Computed values

A15 Nb$_{3}$Sn, +1.6% axial strain in the [001] direction by HSE06 => N(E) within ~0.2 eV of E$_{F}$ 0.832 states/eV per atom, strain energy per atom -6.297 meV/atom, σ$_{uniaxial}$ (tensile > 0) 0.292 GPa
Co2Ag3Al3 (P4/mmm) by HSEsol => net magnetization 0.3 μ_B/atom
trigonal Mg$_{4}$SnSiO$_{8}$ (P3m1), +2% [1$\bar{1}$00] uniaxial strain, lateral dimensions fixed by HSE03 => calculated energy gap 4.4 eV
NbCo2Pt (P4/mmm), on the lattice of VCo2Pt by r2SCAN => polycrystalline P-wave velocity 6.352 km s⁻¹, polycrystalline transverse sound velocity 3.526 km s⁻¹, elastic-constant Debye temperature T$_{D}$ 504.8 K
tetragonal Ac$_{2}$HfN$_{2}$Te$_{2}$ (I4/mmm) by HSE06 => calculated lowest direct bandgap 1.511 eV, median energy of optical excitations 5.655 eV
1T-NbS$_{2}$ (P$\bar{3}$m1), at p = 2 GPa by rVV10 => atomic volume 19 A^3/atom
tetragonal LuAgS$_{2}$ (I4$_{1}$md) by r2SCAN => elastic-constant Debye temperature T$_{D}$ 248.4 K
D019 MoIr$_{3}$ by OFR2 (remark: doubtful) => N(E) within ~0.2 eV of E$_{F}$ 0.663 states/eV per atom